Calculated properties

formula; symmetry; case; functional; result
cubic CoFePb2O6; Fm-3m; -; LDA; "spin polarization P close to the Fermi level -13.39 %; maximum local spin moment 2.357 Bohr magnetons"
orthorhombic CuCo; Imma; -; PET-OMat-S (machine-learned potential); ΔE_f 0.16 eV atom⁻¹
hexagonal VLiNBr; P-6m2; under 2 GPa pressure; r2SCAN; magnetic moment per atom 0.25 μB per atom
orthorhombic AlY2N3; Immm; -; PBEsol; "orientationally averaged effective hole mass (harmonic average) 0.419 m0; Hill-averaged shear modulus G_H 100.8 GPa; Hill-averaged Young's modulus 254.8 GPa; polycrystalline Poisson's ratio ν (Hill average) 0.264; v_L (polycrystal) 7.595 km s⁻¹"